Task: estimate the DFT (r2SCAN) result for Sc12Co4IrSn (Immm).
Answer: formation energy -0.4 eV per atom

Q: What does hybrid DFT (HSE06) give for AlNiCu₂S₄ (#82)?
A: The computed least direct gap is 0.40 eV.

Task: estimate the DFT (PBEsol) result for GaLu₄Te₃ (#65).
Answer: formation energy -1.0 eV per atom

Q: What does the study of a defect in DD-RSH-CAM (in r2SCAN+rVV10's lattice) give for a vacancy on the S sublattice (V_S) in LaSCl (#216)?
A: The anion vacancy's donor level below the conduction-band bottom, by DD-RSH-CAM is 0.70 eV and the defect's deepest level by DD-RSH-CAM, from the nearer band edge is 0.70 eV.

Task: estimate the r2SCAN+rVV10 result for In2Ge2S5 (P-3m1).
Answer: barrier to sliding 1.86 meV/Å²

Task: estimate the DFT (r2SCAN) result for AlIrZr (#62).
Answer: bulk modulus 170 GPa

Task: estimate the DFT (r2SCAN) result for Al₂Sr₄Sb₂Se₃ (#166).
Answer: density 4.38 g/cm³, energy above competing phases 18 meV/atom and cohesive energy 4.01 eV/atom

Q: What does r2SCAN+rVV10 give for AcO (#160)?
A: The density is 8.79 g/cm³, the energy above competing phases is 27 meV/atom, the cohesive energy is 6.37 eV/atom and the states at Fermi level is 0.14 per eV per atom.

Q: What does DFT (r2SCAN) give for Ru₄Sm₃Ge₁₃(100) (#223)?
A: The surface energy is 1.2 J/m².

Task: estimate the DFT (r2SCAN) result for the (111) surface of Ti3Co4Be7Si (Fm-3m) (no spin).
Answer: surface energy 2.7 J/m²

Task: estimate the r2SCANh result for ordered Mg₁.₄Zn₀.₆NiO₃ (#1).
Answer: computed band gap 4.3 eV

Task: estimate the DFT (r2SCAN) result for Zr6ZnSb2 (P-62m).
Answer: bulk modulus 116 GPa